First-principles data

Fr4HfSe4 (space group #121); r²SCAN+rVV10; shortest Hf–Se bond length 2.51 Å; shortest Fr–Se bond length 3.70 Å
BaAuScSe3 (space group Cmcm); r²SCAN+rVV10; shortest Au–Se bond length 2.54 Å; shortest Sc–Se bond length 2.80 Å; shortest Ba–Se bond length 3.23 Å